First-principles data

RuNb4P [I422] by r2SCAN → formation energy per atom -0.52 eV/atom
Pt3Ba2K2 [I213] by r2SCAN → formation energy per atom -0.43 eV/atom
RhW2B2 [Cmmm] by r2SCAN → formation energy per atom -0.25 eV/atom
BiLu2LaO6 [Pmc21] by r2SCAN → formation energy per atom -3.17 eV/atom
Gd2MgCu2 [P4/mbm] by PBE → formation energy per atom -0.24 eV/atom
LaSBr [P21/c] by r2SCAN → formation energy per atom -2.45 eV/atom
Li3TaO4 [P2/c] by r2SCAN → formation energy per atom -2.71 eV/atom
Pb2CsBrF4 [P4/mmm] by r²SCAN+rVV10 → formation energy per atom -2.42 eV/atom